Simulation summary

Within DFT-r2SCAN, FeCoP4 in P2/m is found to have a volume per atom of 12.8 A^3/atom.
Within DFT-HSE06, Pb2LiSbTe4 in P2/m is found to have a theoretical bandgap of 0.19 eV.
Within DFT-r2SCAN, CuMg3Y4 in P4/mmm is found to have an Y 4d projected DOS at the Fermi level (states/eV per Y atom) of 1.03 and a Cu 3d projected DOS at the Fermi level (states/eV per Cu atom) of 0.11.
Within r²SCAN+rVV10 shifted to the HSE06 gap, Tm2GeAt2 in P-3m1 is found to have a refractive index n (λ → ∞) of 3.28, a high-frequency dielectric constant of 10.7, a real refractive index (589 nm) of 3.04, a long-wavelength Δn of 0.627, an optical birefringence at 589 nm of 0.248 and a direct-transition absorption onset at α = 1 × 10⁴ cm⁻¹ of 1.09 eV.
Zn2Pt3Mg2 in C2/m was studied in DFT-r2SCAN, where its interband imaginary permittivity ε″ at 0.5 eV equals 90, its interband imaginary permittivity ε″ at 0.75 eV equals 60, its interband imaginary permittivity ε″ at 1 eV equals 32, its interband imaginary permittivity ε″ at 1.25 eV equals 24, its interband imaginary permittivity ε″ at 1.5 eV equals 18 and its interband imaginary permittivity ε″ at 2 eV equals 14.
V2NbC in Cmcm was studied in DFT-r2SCAN, where its ratio of absorption cross-section to particle volume for a small sphere suspended in water at wavelengths of 400 to 700 nm equals 9.9 μm²/μm³ and its ratio of absorption cross-section to particle volume for a small sphere suspended in water at wavelengths of 700 to 1350 nm equals 4.0 μm²/μm³.
NaTl2Cu2F7 in I4/mmm was studied in DFT-HSE06, where its theoretical minimum direct energy gap equals 3.71 eV.
Within DFT-r2SCAN, CuAsO2 in C2 is found to have a heat of formation of -0.92 eV per atom.